Calculated properties

According to transition-state theory with Eckart tunneling on ωB97M-V//ωB97X-D3(BJ), the gas-phase reaction Cu(acac)2 + O → Cu(CH3C(O)CHC(CH2)O)(acac) + OH (acac: acetylacetonate) (remark: not checked against measurements) has a log10 of the reaction probability per collision at 100 °C, quartet path, high-pressure limit of -5.0, a log10 of the reaction probability per collision at 200 °C, quartet path, high-pressure limit of -4.6, a log10 of the reaction probability per collision at 300 °C, quartet path, high-pressure limit of -4.2 and a log10 of the reaction probability per collision at 400 °C, quartet path, high-pressure limit of -4.0.
According to transition-state theory with Eckart tunneling on ωB97M-V//ωB97X-D3(BJ), the gas-phase reaction Al(CH3CH(CH3)O)(CH3)2 + SiF(OSiH3)3 → Al(CH3CH(CH3)O)(CH3)F + Si(CH3)(OSiH3)3 (second reactant: a molecular model of a fluoride; surface modeled: silica) (remark: not checked against measurements; a lower saddle may exist) has a log10 of the per-collision reaction probability at 100 °C in the high-pressure limit of -15.5, a log10 of the per-collision reaction probability at 200 °C in the high-pressure limit of -14.1, a log10 of the per-collision reaction probability at 300 °C in the high-pressure limit of -13.1 and a log10 of the per-collision reaction probability at 400 °C in the high-pressure limit of -12.4.
According to transition-state theory with Eckart tunneling on ωB97M-V//ωB97X-D3(BJ), the gas-phase formation of PtBrCl(CO)2 and HCl from PtCl2(CO)2 and HBr by protonolysis (remark: this method missed its lab check on rates) has a log10 of the per-collision reaction probability at 100 °C in the high-pressure limit of -12.5, a log10 of the per-collision reaction probability at 200 °C in the high-pressure limit of -10.7, a log10 of the per-collision reaction probability at 300 °C in the high-pressure limit of -9.5 and a log10 of the per-collision reaction probability at 400 °C in the high-pressure limit of -8.6.
At the transition-state theory with Eckart tunneling on ωB97M-V//ωB97X-D3(BJ) level, the gas-phase ligand exchange GeCl4 + Ga(CH3)3 → GeCl3CH3 + Ga(CH3)2Cl (remark: not checked against measurements) shows a log10 of the per-collision reaction probability at 100 °C in the high-pressure limit of -16.6, a log10 of the per-collision reaction probability at 200 °C in the high-pressure limit of -14.3, a log10 of the per-collision reaction probability at 300 °C in the high-pressure limit of -12.8 and a log10 of the per-collision reaction probability at 400 °C in the high-pressure limit of -11.6.
At the transition-state theory with Eckart tunneling on ωB97M-V//ωB97X-D3(BJ) level, the vapor-phase conversion of SiH3N(CH3)2 and BBr3 into SiH2BrN(CH3)2 and BHBr2 by exchange of ligands (remark: not checked against measurements) shows a log10 of the per-collision reaction probability at 100 °C in the high-pressure limit of -9.6, a log10 of the per-collision reaction probability at 200 °C in the high-pressure limit of -9.0, a log10 of the per-collision reaction probability at 300 °C in the high-pressure limit of -8.5 and a log10 of the per-collision reaction probability at 400 °C in the high-pressure limit of -8.2.
According to transition-state theory with Eckart tunneling on ωB97M-V//ωB97X-D3(BJ), the gas-phase protolysis Si(CH3)4 + CH3C(O)OH → Si(CH3)3(OC(CH3)(O)) + CH4 (remark: this method missed its lab check on rates) has a log10 of the per-collision reaction probability at 100 °C in the high-pressure limit of -28.4, a log10 of the per-collision reaction probability at 200 °C in the high-pressure limit of -23.7, a log10 of the per-collision reaction probability at 300 °C in the high-pressure limit of -20.5 and a log10 of the per-collision reaction probability at 400 °C in the high-pressure limit of -18.3.
At the transition-state theory with Eckart tunneling on ωB97M-V//ωB97X-D3(BJ) level, the gas-phase ligand exchange Cu(dmap)2 + Zn(C2H5)2 → Cu(C2H5)(dmap) + Zn(C2H5)(dmap) (dmap: 1-dimethylamino-2-propoxide) (remark: not checked against measurements; overstated, as the saddle lies below the reactants) shows a log10 of the per-collision reaction probability at 100 °C in the high-pressure limit of -5.6, a log10 of the per-collision reaction probability at 200 °C in the high-pressure limit of -5.1, a log10 of the per-collision reaction probability at 300 °C in the high-pressure limit of -5.4 and a log10 of the per-collision reaction probability at 400 °C in the high-pressure limit of -5.6.
According to transition-state theory with Eckart tunneling on ωB97M-V//ωB97X-D3(BJ), the gas-phase protolysis Pt(CH3)2(cod) + PH3 → Pt(CH3)(PH2)(cod) + CH4 (cod: 1,5-cyclooctadiene) (remark: this method missed its lab check on rates) has a log10 of the per-collision reaction probability at 100 °C in the high-pressure limit of -19.4, a log10 of the per-collision reaction probability at 200 °C in the high-pressure limit of -16.4, a log10 of the per-collision reaction probability at 300 °C in the high-pressure limit of -14.5 and a log10 of the per-collision reaction probability at 400 °C in the high-pressure limit of -13.0.
At the transition-state theory with Eckart tunneling on ωB97M-V//ωB97X-D3(BJ) level, the gas-phase formation of TaH3Cl2 and CH4 from TaH2(CH3)Cl2 and H2 by protonolysis (remark: this method missed its lab check on rates) shows a log10 of the per-collision reaction probability at 100 °C in the high-pressure limit of -13.3, a log10 of the per-collision reaction probability at 200 °C in the high-pressure limit of -11.3, a log10 of the per-collision reaction probability at 300 °C in the high-pressure limit of -9.9 and a log10 of the per-collision reaction probability at 400 °C in the high-pressure limit of -9.0.
According to transition-state theory with Eckart tunneling on ωB97M-V//ωB97X-D3(BJ), Ni(tmeda)Cl2 + Cl → Ni(CH3N(CH2)CH2CH2N(CH3)CH3)Cl2 + HCl (gas-phase abstraction) (tmeda: tetramethylethylenediamine) (remark: not checked against measurements; spin-contaminated; part of the path wasn't followed, so the barrier may be higher; a lower saddle may exist) has a log10 of the per-collision reaction probability at 100 °C in the high-pressure limit of -13.0, a log10 of the per-collision reaction probability at 200 °C in the high-pressure limit of -11.1, a log10 of the per-collision reaction probability at 300 °C in the high-pressure limit of -9.8 and a log10 of the per-collision reaction probability at 400 °C in the high-pressure limit of -8.9.
According to transition-state theory with Eckart tunneling on ωB97M-V//ωB97X-D3(BJ), the formation of Ta(CH2)(CH3)2Cl2 and CH4 from Ta(CH3)3Cl2 and CH3 via gas-phase abstraction (remark: not checked against measurements) has a log10 of the per-collision reaction probability at 100 °C in the high-pressure limit of -8.0, a log10 of the per-collision reaction probability at 200 °C in the high-pressure limit of -7.2, a log10 of the per-collision reaction probability at 300 °C in the high-pressure limit of -6.6 and a log10 of the per-collision reaction probability at 400 °C in the high-pressure limit of -6.1.
According to transition-state theory with Eckart tunneling on ωB97M-V//ωB97X-D3(BJ), the gas-phase reaction Hf(CH3O)3Cp + HOSiH2OSiH2OH → Hf(OSiH2OSiH2OH)(CH3O)2Cp + CH3OH (path: direct proton transfer from the second OH; second reactant: a molecular model of a pair of neighbouring silanols; surface modeled: silica) (remark: not checked against measurements; overstated, as the saddle lies below the reactants) has a log10 of the per-collision reaction probability at 100 °C in the high-pressure limit of -1.5.
According to transition-state theory with Eckart tunneling on ωB97M-V//ωB97X-D3(BJ), the gas-phase abstraction Cu(Me-amd) + Cl → Cu(CH3NC(CH3)NCH2) + HCl (Me-amd: N,N'-dimethylacetamidinate) (remark: not checked against measurements; in ωB97M-V at 300 °C it's limited by collisions, so only an upper bound; overstated, as the saddle lies below the reactants; the pair may be trapped as a complex) has a log10 of the per-collision reaction probability at 100 °C in the high-pressure limit of 0.0, a log10 of the per-collision reaction probability at 200 °C in the high-pressure limit of 0.0, a log10 of the per-collision reaction probability at 300 °C in the high-pressure limit of 0.0 and a log10 of the per-collision reaction probability at 400 °C in the high-pressure limit of 0.0.
According to transition-state theory with Eckart tunneling on ωB97M-V//ωB97X-D3(BJ), the gas-phase abstraction WH2Cp2 + O → WHCp2 + OH (remark: not checked against measurements; in ωB97M-V at 300 °C it's limited by collisions, so only an upper bound; the pair may lose H2 instead; overstated, as the saddle lies below the reactants; the pair may be trapped as a complex; strong spin-orbit coupling is left out) has a log10 of the per-collision reaction probability at 100 °C in the high-pressure limit of 0.0, a log10 of the per-collision reaction probability at 200 °C in the high-pressure limit of 0.0, a log10 of the per-collision reaction probability at 300 °C in the high-pressure limit of 0.0 and a log10 of the per-collision reaction probability at 400 °C in the high-pressure limit of 0.0.
According to transition-state theory with Eckart tunneling on ωB97M-V//ωB97X-D3(BJ), the gas-phase ligand exchange Ru(acac)2(CO)2 + SiH(CH3)3 → RuH(acac)(CO)2 + Si(CH3)3(OC(CH3)(CHC(CH3)(O))) (acac: acetylacetonate) (remark: not checked against measurements; part of the path wasn't followed, so the barrier may be higher) has a log10 of the per-collision reaction probability at 100 °C in the high-pressure limit of -16.7, a log10 of the per-collision reaction probability at 200 °C in the high-pressure limit of -14.5, a log10 of the per-collision reaction probability at 300 °C in the high-pressure limit of -13.0 and a log10 of the per-collision reaction probability at 400 °C in the high-pressure limit of -12.0.
According to transition-state theory with Eckart tunneling on ωB97M-V//ωB97X-D3(BJ), the vapor-phase conversion of SiBr4 and SiH2I2 into SiBr3I and SiH2BrI by exchange of ligands (remark: not checked against measurements) has a log10 of the per-collision reaction probability at 100 °C in the high-pressure limit of -30.4, a log10 of the per-collision reaction probability at 200 °C in the high-pressure limit of -25.2, a log10 of the per-collision reaction probability at 300 °C in the high-pressure limit of -21.8 and a log10 of the per-collision reaction probability at 400 °C in the high-pressure limit of -19.4.